First-principles data

r2SCAN+U gives WMnMg₂O₆ (R3, no. 146) a largest atomic moment of 4.09 μB, a magnetisation of 0.00 T and a lead of parallel spins over the best other order of -3 meV per magnetic atom.
r2SCAN predicts that Heusler SnMnCo₂ has a largest atomic moment of 3.40 μB, a magnetisation of 1.15 T, a size of the spin polarisation at Fermi level of 29 % and a lead of parallel spins over the best other order of 103 meV per magnetic atom. As measured, SnMnCo2 (Fm-3m) has an ordered moment of 3.6 μB (L2_1, for Mn). As measured, SnMnCo2 (Fm-3m) has a saturation magnetisation of 0.993 T (298 K, effective magnetisation, includes small anisotropy contribution; 100 nm film, ferromagnetic resonance).
r2SCAN predicts that Zn₂Ru₂SrB (P4/mmm, no. 123) (remark: the magnetic order is undecided) has a largest atomic moment of 0.25 μB, a magnetisation of 0.07 T, a size of the spin polarisation at Fermi level of 33 % and a lead of parallel spins over the best other order of 0.0 meV per magnetic atom.
r2SCAN gives CoYSb₂ (P4/nmm, no. 129) a largest atomic moment of 1.31 μB, a magnetisation of 0.00 T, a size of the spin polarisation at Fermi level of 0.00 % and a lead of parallel spins over the best other order of -11 meV per magnetic atom.
r2SCAN predicts that Li5MoO5 (C2/m) has a largest atomic moment of 0.52 μB, a magnetisation of 0.00 T, a size of the spin polarisation at Fermi level of 0.00 % and a lead of parallel spins over the best other order of -7 meV per magnetic atom.
r2SCAN predicts that CuCoY (Imma, no. 74) has a largest atomic moment of 1.53 μB, a magnetisation of 0.00 T, a size of the spin polarisation at Fermi level of 0.00 % and a lead of parallel spins over the best other order of -11 meV per magnetic atom.
r2SCAN predicts that holmium orthochromite (HoCrO₃) (Pnma, no. 62) (remark: 4f moments left out) has a largest atomic moment of 2.33 μB, a magnetisation of 0.00 T and a lead of parallel spins over the best other order of -32 meV per magnetic atom. As measured, it has an ordered moment of 3.4 μB (for Ho, 4.2 K, ferromagnetic component only).
r2SCAN predicts that In₃ZnSc₄ (P4/mmm, no. 123) has a largest atomic moment of 0.38 μB, a magnetisation of 0.00 T, a size of the spin polarisation at Fermi level of 0.00 % and a lead of parallel spins over the best other order of -7 meV per magnetic atom.
r2SCAN+rVV10 gives Al₂Co₃Fe (P3̄m1, no. 164) a largest atomic moment of 2.89 μB, a magnetisation of 0.88 T, a size of the spin polarisation at Fermi level of 38 % and a lead of parallel spins over the best other order of 61 meV per magnetic atom.
r2SCAN gives VSBr (I-4m2) (remark: the magnetic order is undecided) a largest atomic moment of 1.73 μB and a magnetisation of 0.00 T.
r2SCAN+U gives WHo₃O₇ (C222₁, no. 20) (remark: 4f moments left out; the magnetic order is undecided) a largest atomic moment of 0.44 μB, a magnetisation of 0.08 T and a lead of parallel spins over the best other order of 0.0 meV per magnetic atom.
r2SCAN gives MnCaSe₂ (P4̄m2, no. 115) a largest atomic moment of 4.30 μB, a magnetisation of 0.00 T and a lead of parallel spins over the best other order of -61 meV per magnetic atom.
r2SCAN+U gives Ca2MoO4 (Pbca) a largest atomic moment of 1.06 μB, a magnetisation of 0.00 T and a lead of parallel spins over the best other order of -43 meV per magnetic atom.
r2SCAN+U predicts that NiTe2O5 (Pnma) has a largest atomic moment of 1.70 μB, a magnetisation of 0.00 T and a lead of parallel spins over the best other order of -4 meV per magnetic atom.
r2SCAN gives Ga₃Co₄Ge (Im3̄m, no. 229) (remark: the magnetic order is undecided) a largest atomic moment of 0.84 μB, a magnetisation of 0.00 T, a size of the spin polarisation at Fermi level of 0.00 % and a lead of parallel spins over the best other order of -1 meV per magnetic atom.
r2SCAN gives Fe₃W₂P (P6₃/mmc, no. 194) a largest atomic moment of 2.49 μB, a magnetisation of 0.00 T, a size of the spin polarisation at Fermi level of 0.00 % and a lead of parallel spins over the best other order of -30 meV per magnetic atom.